Q: What does ωB97M-V/C-PCM//B3LYP-D4 give for the cleavage of the Si-O bond of SiH(SiH3)2-OH, a cluster model of silicon, by H₂O in aqueous solution (3 additional explicit water molecules, pure water, associative mechanism) (remark: this method missed its lab check)?
A: The Δ‡G at 25 °C (greatest increase from the reactants or any preceding local minimum) is 100.3 kJ/mol and the lg(k/s⁻¹) per bond from Eyring theory in pure H2O at 25 °C is -4.8.

Task: estimate the PBE0-D3(BJ)/SMD//B3LYP-D4 result for the splitting of the silicon–chlorine bond of Si(SiH3)3–Cl (a cluster mimicking silicon etched with a halogen) by OH⁻ in water (no further explicit waters, etchant at 1 mol/L, direct path with no adduct) (remark: this method missed its lab check; rough, as its top isn't a saddle; with so few waters the barrier may be far off).
Answer: Δ‡G at 25 °C (greatest increase from the reactants or any preceding local minimum) 24.6 kJ/mol and log10(k_Eyring/s⁻¹) per bond at 25 °C with 1 mol/L etchant 8.5

Task: estimate the PBE0-D3(BJ)/SMD//B3LYP-D4 result for the aqueous cleavage of the In-As bond of In(OH)2(H2O)-AsH2 (a cluster model of InAs) by HF (no further explicit waters, etchant at 1 mol/L, an alternative to the lowest path found, a path on which the metal first binds the new group) (remark: this method missed its lab check; the metal has fewer neighbors than in many solids, so may react far more easily than its film; the metal may hold too few waters; ωB97M-V's barriers on metals are below measured ones).
Answer: Δ‡G at 25 °C (greatest increase from the reactants or any preceding local minimum) 101.3 kJ/mol

Task: estimate the LC-ωPBE-D3(BJ)/SMD//B3LYP-D4 result for Si-Si oxidation by H2SO5(aq) at SiH(OH)-Si (edge of H-passivated Si10 cage, Si(100) cluster model) (3 extra explicit water molecules, etchant 1 M with components pre-complexed, non-lowest alternative, concerted one-step oxidation) (remark: this method missed its lab check).
Answer: Δ‡G at 25 °C (greatest increase from the reactants or any preceding local minimum) 120.9 kJ/mol

Task: estimate the ωB97M-V/C-PCM//B3LYP-D4 result for the wet-etch step in which H3PO4 in water breaks the Ge-F bond of Ge(OH)3-F (3 additional explicit water molecules, 1 M etchant, associative mechanism) (remark: this method missed its lab check).
Answer: Δ‡G at 25 °C (greatest increase from the reactants or any preceding local minimum) 57.1 kJ/mol and log10(k_Eyring/s⁻¹) per bond at 25 °C with 1 mol/L etchant 2.8

Q: What does LC-ωPBE-D3(BJ)/SMD//B3LYP-D4 give for the wet-etch step in which HF and H3O⁺ in water jointly break the Ge-Si bond of the SiGe cluster model GeH2(OH)-SiH3 (explicit solvation by 3 extra waters, 1 molar etchant in preassociated form, direct channel, not via an adduct) (remark: this method missed its lab check; ωB97M-V's barriers for Ge and SiGe are far above those from measured etch rates)?
A: The Δ‡G at 25 °C (greatest increase from the reactants or any preceding local minimum) is 181.1 kJ/mol and the log10 k (Eyring, per bond, k in s⁻¹, 25 °C, 1 M preassociated etchant) is -18.9.

Q: What does PBE0-D3(BJ)/SMD//B3LYP-D4 give for acid hydrolysis of the Hf–O bond in the HfO2 cluster model Hf(OH)3-OHf(OH)3 by aqueous H3O⁺ (6 additional explicit water molecules, 1 M etchant, hydrolysis) (remark: this method missed its lab check; the metal has fewer neighbors than in many solids, so may react far more easily than its film; the metal may hold too few waters; ωB97M-V's barriers on metals are below measured ones; forms with a further bridge, which can be much lower, were left out)?
A: The Δ‡G at 25 °C (greatest increase from the reactants or any preceding local minimum) is 63.7 kJ/mol and the log10(k_Eyring/s⁻¹) per bond at 25 °C with 1 mol/L etchant is 1.6.

Task: estimate the PBE0-D3(BJ)/SMD//B3LYP-D4 result for the aqueous oxidation of the Si-H bond of SiH(SiH3)2-H (a cluster model of silicon) by H2O2 (4 further explicit waters, etchant at 1 mol/L, multistep oxidation) (remark: this method missed its lab check).
Answer: Δ‡G at 25 °C (greatest increase from the reactants or any preceding local minimum) 129.6 kJ/mol and log10(k_Eyring/s⁻¹) per bond at 25 °C with 1 mol/L etchant -9.9

Q: What does ωB97M-V/SMD//B3LYP-D4 give for aqueous-phase scission of the zinc–sulfur bond in Zn(OH)(H2O)2-SH (a molecular model for ZnS) by H3PO4 (3 additional explicit water molecules, 1 M etchant, pathway in which the metal first binds the incoming group) (remark: this method missed its lab check; the metal has fewer neighbors than in many solids, so may react far more easily than its film; the metal may hold too few waters; ωB97M-V's barriers on metals are below measured ones)?
A: The Δ‡G at 25 °C (greatest increase from the reactants or any preceding local minimum) is 55.5 kJ/mol and the log10(k_Eyring/s⁻¹) per bond at 25 °C with 1 mol/L etchant is 3.1.

Q: What does DLPNO-CCSD(T)/CBS//B3LYP-D4 plus ωB97M-V/SMD solvation give for acid hydrolysis of the Si–O bond in the SiO2 cluster model Si(OSiH3)F2-OSiH3 by aqueous H3O⁺ (1 further explicit water, 1 mol/L etchant, associative path other than the lowest one found) (remark: this method missed its lab check; with so few waters the barrier may be far off)?
A: The Δ‡G at 25 °C (greatest increase from the reactants or any preceding local minimum) is 111.8 kJ/mol.

Q: What does r2SCAN-D4/SMD//B3LYP-D4 give for the aqueous cleavage of the Si-Si bond of Si(NH2)3-SiH3 (a cluster model of silicon-rich nitride) by F⁻ (3 further explicit waters, etchant at 1 mol/L, associative path) (remark: this method missed its lab check)?
A: The Δ‡G at 25 °C (greatest increase from the reactants or any preceding local minimum) is 55.8 kJ/mol and the log10(k_Eyring/s⁻¹) per bond at 25 °C with 1 mol/L etchant is 3.0.

Task: estimate the ωB97M-V/SMD//B3LYP-D4 result for the aqueous cleavage of the Si-O bond of Si-OH at a corner of the cube Si8O12, whose other corners bear H (a cluster model of SiO2) by water (3 further explicit waters, in pure water, an alternative to the lowest path found, associative path) (remark: this method missed its lab check).
Answer: Δ‡G at 25 °C (greatest increase from the reactants or any preceding local minimum) 97.5 kJ/mol

Q: What does PBE0-D3(BJ)/SMD//B3LYP-D4 give for the aqueous cleavage of the Hf-N bond of Hf(OH)3-NHHf(OH)3 (a cluster model of the oxidised surface of a nitride of Hf) by OH⁻ (3 further explicit waters, etchant at 1 mol/L, hydrolysis) (remark: this method missed its lab check; the metal has fewer neighbors than in many solids, so may react far more easily than its film; the metal may hold too few waters; ωB97M-V's barriers on metals are below measured ones; forms with a further bridge, which can be much lower, were left out)?
A: The Δ‡G at 25 °C (greatest increase from the reactants or any preceding local minimum) is 52.5 kJ/mol and the log10(k_Eyring/s⁻¹) per bond at 25 °C with 1 mol/L etchant is 3.6.

Task: estimate the ωB97M-V/C-PCM//B3LYP-D4 result for the aqueous oxidation of the Si-Si bond of Si(OH)3-SiH2CH3 (a cluster model of carbon-doped silicon) by H2O2 (3 additional explicit water molecules, 1 M etchant, stepwise oxidation) (remark: this method missed its lab check).
Answer: Δ‡G at 25 °C (greatest increase from the reactants or any preceding local minimum) 101.9 kJ/mol and log10(k_Eyring/s⁻¹) per bond at 25 °C with 1 mol/L etchant -5.1

Q: What does ωB97M-V/C-PCM//B3LYP-D4 give for the aqueous cleavage of the Cd-Te bond of Cd(OH)(H2O)2-TeH (a cluster model of CdTe) by HCl (3 further explicit waters, etchant at 1 mol/L, its parts already together, a path on which the metal first binds the new group) (remark: this method missed its lab check; the metal has fewer neighbors than in many solids, so may react far more easily than its film; the metal may hold too few waters; ωB97M-V's barriers on metals are below measured ones)?
A: The Δ‡G at 25 °C (greatest increase from the reactants or any preceding local minimum) is 61.8 kJ/mol and the log10 k (Eyring, per bond, k in s⁻¹, 25 °C, 1 M preassociated etchant) is 2.0.

Q: What does ωB97M-V/SMD//B3LYP-D4 give for the aqueous cleavage of the Si-O bond of Si(OH)3-OSO2OH (a cluster model of SiO2 in sulfuric acid) by water (helped by NH3) (3 additional explicit water molecules, 1 M etchant, associative mechanism) (remark: this method missed its lab check)?
A: The Δ‡G at 25 °C (greatest increase from the reactants or any preceding local minimum) is 34.0 kJ/mol and the log10(k_Eyring/s⁻¹) per bond at 25 °C with 1 mol/L etchant is 6.8.

Task: estimate the LC-ωPBE-D3(BJ)/SMD//B3LYP-D4 result for the wet-etch step in which aqueous F⁻ with NH4⁺ cleaves the Si-Si bond of SiH2F-SiH3 (cluster model of Si) (associative mechanism, 3 additional explicit waters, preformed etchant complex at 1 mol/L) (remark: this method missed its lab check).
Answer: Δ‡G at 25 °C (greatest increase from the reactants or any preceding local minimum) 80.6 kJ/mol and log10 k (Eyring, per bond, k in s⁻¹, 25 °C, 1 M preassociated etchant) -1.3

Q: What does ωB97M-V/SMD//B3LYP-D4 give for Si-Si bond breaking in SiHF-Si by OH⁻/N(CH3)4⁺ in water, edge site, ten-atom Si cage with H termination, (100)-face cluster model (associative mechanism, 3 additional explicit waters, preformed etchant complex at 1 mol/L) (remark: this method missed its lab check; rough, as its top isn't a saddle)?
A: The Δ‡G at 25 °C (greatest increase from the reactants or any preceding local minimum) is 23.9 kJ/mol and the log10 k (Eyring, per bond, k in s⁻¹, 25 °C, 1 M preassociated etchant) is 8.6.

Q: What does DLPNO-CCSD(T)/CBS//B3LYP-D4 plus ωB97M-V/SMD solvation give for Si-C bond cleavage of the Si(OH)3-CH2F cluster by molecular HF in aqueous solution (pristine or plasma-exposed low-k film model) (1 M etchant, 3 more waters treated explicitly, associative channel, distinct from the lowest-lying path found) (remark: this method missed its lab check)?
A: The Δ‡G at 25 °C (greatest increase from the reactants or any preceding local minimum) is 159.6 kJ/mol.

Task: estimate the ωB97M-V/C-PCM//B3LYP-D4 result for aqueous-phase B–O bond scission by OH⁻ in the borosilicate glass model cluster [BF3-OSiH3]⁻ (3 additional explicit water molecules, 1 M etchant, direct pathway without adduct formation) (remark: this method missed its lab check; continuum solvation is poor at so high a charge).
Answer: Δ‡G at 25 °C (greatest increase from the reactants or any preceding local minimum) 201.7 kJ/mol and log10(k_Eyring/s⁻¹) per bond at 25 °C with 1 mol/L etchant -22.5

Task: estimate the ωB97M-V/C-PCM//B3LYP-D4 result for the aqueous cleavage of the Si-H bond of Si(SiH3)3-H (a cluster model of silicon) by OH⁻ (2 further explicit waters, etchant at 1 mol/L, an alternative to the lowest path found, associative path) (remark: this method missed its lab check).
Answer: Δ‡G at 25 °C (greatest increase from the reactants or any preceding local minimum) 69.8 kJ/mol

Q: What does ωB97M-V/SMD//B3LYP-D4 give for the aqueous cleavage of the Si-C bond of SiF3-CH=CH2 (a cluster model of a low-k film, as made or after a plasma) by water (3 additional explicit water molecules, pure water, associative mechanism) (remark: this method missed its lab check)?
A: The Δ‡G at 25 °C (greatest increase from the reactants or any preceding local minimum) is 117.8 kJ/mol and the lg(k/s⁻¹) per bond from Eyring theory in pure H2O at 25 °C is -7.8.

Q: What does r2SCAN-D4/SMD//B3LYP-D4 give for the breaking of the Si-N bond in a cluster model of SiCN, SiF3-NHSi(CH3)3, on reaction with HF2⁻ in the aqueous phase (1 M etchant, 3 more waters treated explicitly, associative channel, distinct from the lowest-lying path found) (remark: this method missed its lab check; rough, as a constrained structure stands in for a saddle; ωB97M-V's Si-N barriers are far below those from measured etch rates)?
A: The Δ‡G at 25 °C (greatest increase from the reactants or any preceding local minimum) is 34.8 kJ/mol.

Task: estimate the ωB97M-V/SMD//B3LYP-D4 result for Ge-H bond cleavage in GeH(SiH3)2-H, a SiGe cluster model, by aqueous HF with H3O⁺ (explicit solvation by 3 extra waters, 1 molar etchant in preassociated form, direct channel, not via an adduct) (remark: this method missed its lab check; ωB97M-V's barriers for Ge and SiGe are far above those from measured etch rates).
Answer: Δ‡G at 25 °C (greatest increase from the reactants or any preceding local minimum) 137.8 kJ/mol and log10 k (Eyring, per bond, k in s⁻¹, 25 °C, 1 M preassociated etchant) -11.3

Task: estimate the ωB97M-V/SMD//B3LYP-D4 result for the aqueous cleavage of the Si-N bond of Si(OPO(OH)2)(OH)2-NHSiH3 (a cluster model of nitride in phosphoric acid) by HO2⁻ (keeping its O-O bond) (3 additional explicit water molecules, 1 M etchant, associative mechanism) (remark: this method missed its lab check; ωB97M-V's Si-N barriers are far below those from measured etch rates).
Answer: Δ‡G at 25 °C (greatest increase from the reactants or any preceding local minimum) 56.1 kJ/mol and log10(k_Eyring/s⁻¹) per bond at 25 °C with 1 mol/L etchant 3.0

Q: What does ωB97M-V/SMD//B3LYP-D4 give for the splitting of the silicon–chlorine bond of SiH(SiH3)2–Cl (a cluster mimicking silicon etched with a halogen) by HF2⁻ in water (3 additional explicit water molecules, 1 M etchant, associative mechanism) (remark: this method missed its lab check; rough, as its top isn't a saddle)?
A: The Δ‡G at 25 °C (greatest increase from the reactants or any preceding local minimum) is 27.5 kJ/mol, the log10(k_Eyring/s⁻¹) per bond at 25 °C with 1 mol/L etchant is 8.0 and the log10 k_Eyring (second order, per bond, k in L mol⁻¹ s⁻¹, dilute limit, 25 °C) is 8.0.

Task: estimate the DLPNO-CCSD(T)/CBS//B3LYP-D4 plus ωB97M-V/SMD solvation result for aqueous-phase Si–N bond breaking by HF in silicon nitride modeled by the Si(OH)3-NH2 cluster (no extra explicit H2O, [etchant] = 1 M, associative mechanism) (remark: this method missed its lab check; ωB97M-V's Si-N barriers are far below those from measured etch rates).
Answer: Δ‡G at 25 °C (greatest increase from the reactants or any preceding local minimum) 25.6 kJ/mol and log10(k_Eyring/s⁻¹) per bond at 25 °C with 1 mol/L etchant 8.3

Task: estimate the ωB97M-V/C-PCM//B3LYP-D4 result for the aqueous Si-Si bond oxidation reaction Si(SiH3)3-SiH3 + H2SO5 (cluster model of silicon) (1 mol dm⁻³ preassociated etchant, 3 further water molecules treated explicitly, oxidation in one elementary step) (remark: this method missed its lab check; another saddle is lower in this method).
Answer: Δ‡G at 25 °C (greatest increase from the reactants or any preceding local minimum) 150.1 kJ/mol and log10 k (Eyring, per bond, k in s⁻¹, 25 °C, 1 M preassociated etchant) -13.5

Q: What does LC-ωPBE-D3(BJ)/SMD//B3LYP-D4 give for acid hydrolysis with H3O⁺ of the Si–H bond of Si(SiH3)(OH)2–H, a Si cluster model, in water (3 additional explicit water molecules, 1 M etchant, direct pathway without adduct formation) (remark: this method missed its lab check; probably too high, as the hydronium must stay beside the bond)?
A: The Δ‡G at 25 °C (greatest increase from the reactants or any preceding local minimum) is 115.4 kJ/mol and the log10(k_Eyring/s⁻¹) per bond at 25 °C with 1 mol/L etchant is -7.4.

Q: What does PBE0-D3(BJ)/SMD//B3LYP-D4 give for the aqueous cleavage of the Si-O bond of Si(OH)3-OB(OH)2 (a cluster model of borosilicate glass) by H2F3⁻ (3 further explicit waters, etchant at 1 mol/L, associative path) (remark: this method missed its lab check)?
A: The Δ‡G at 25 °C (greatest increase from the reactants or any preceding local minimum) is 39.6 kJ/mol and the log10(k_Eyring/s⁻¹) per bond at 25 °C with 1 mol/L etchant is 5.9.

Q: What does ωB97M-V/C-PCM//B3LYP-D4 give for aqueous-phase scission of the cadmium–selenium bond in Cd(OH)(H2O)2-SeH (a molecular model for CdSe) by HF (3 additional explicit water molecules, 1 M etchant, pathway in which the metal first binds the incoming group) (remark: this method missed its lab check; the metal has fewer neighbors than in many solids, so may react far more easily than its film; the metal may hold too few waters; ωB97M-V's barriers on metals are below measured ones)?
A: The Δ‡G at 25 °C (greatest increase from the reactants or any preceding local minimum) is 64.4 kJ/mol and the log10(k_Eyring/s⁻¹) per bond at 25 °C with 1 mol/L etchant is 1.5.

Q: What does LC-ωPBE-D3(BJ)/SMD//B3LYP-D4 give for the aqueous cleavage of the Si-O bond of Si(OSiH3)(CH3)2-OSiH3 (a cluster model of a low-k organosilicate) by HF with HCl (3 further explicit waters, etchant at 1 mol/L, its parts already together, an alternative to the lowest path found, direct path with no adduct) (remark: this method missed its lab check)?
A: The Δ‡G at 25 °C (greatest increase from the reactants or any preceding local minimum) is 81.6 kJ/mol.